Computed values

## AlNTi2 MAX phase, substitutional Mg on the Al site, 1-in-8 replacement
r²SCAN+SOC results
substitution energy: 1.19 eV

## trigonal Al2As2InSb (space group P3m1), substitutional Zn on the In site (next to 1 As and 3 Sb), 1-in-8 replacement
r²SCAN0 results
remark: doubtful
net μ_spin per cell: 0.000 Bohr magnetons
maximum site-projected spin moment: 0.000 Bohr magnetons

## Ti5MoZn4 (space group P4/mmm)
HSE06 results
remark: doubtful: it includes the strain energy of another functional's geometry
E_form: -0.17 eV per atom

## monoclinic Ni-Au-Sn compound NiAu2Sn4 (space group C2/m), (001) slab, d_slab = 5.8 Å
PBEsol results
remark: doubtful
N(E) within ~0.2 eV of EF: 0.582 states/eV per atom

## rhombohedral Nb2Ni3Si (niobium nickel silicide) (space group R-3m)
r2SCAN results
unit-cell parameter a: 4.804 Å
unit-cell parameter c: 11.54 Å

## trigonal NdAlSi2 (neodymium aluminum silicide) (space group P-3m1)
MACE-MPA-0 (machine-learned potential) results
E_form: -0.48 eV per atom

## tetragonal La2Ni4AgP3 (lanthanum nickel silver phosphide) (space group P-4m2), neutral La antisite on the Ni site (site 1 of 3), 30-atom supercell, referenced to the pure elements
r2SCAN results
ΔEf: 2.31 eV

## trigonal PtSe3TeTi (space group P3m1), neutral Se antisite on the Te site, cell size N_atoms = 24
MS-B86bl results
N(E) within ~0.4 eV of EF: 0.385 states/eV per atom

## rhombohedral Ag-In compound Ag5In (space group R3m), substitutional Sn on the In site, 1-in-4 replacement
OFR2 results
remark: doubtful: it includes the strain energy of another functional's geometry
substitution energy: 0.33 eV

## tetragonal SrMnSb2 (strontium manganese antimonide) (space group P4/nmm), (100) slab, d_slab = 8.7 Å
SCAN+rVV10 results
remark: not the ground state; doubtful
work function: 3.63 eV

## tetragonal Mg-Pd-Bi compound Mg2PdBi (space group P4/mmm), substitutional Zn on the Mg site, 1-in-16 replacement
SevenNet-0 (machine-learned potential) results
substitution energy: 0.40 eV

## orthorhombic copper(II) molybdate (space group Cmcm), (110) slab, d_slab = 9.6 Å
HSE03 results
remark: doubtful: differences from other cells or methods may come from unequal k-meshes, smearings or other settings
maximum site-projected spin moment: 0.769 Bohr magnetons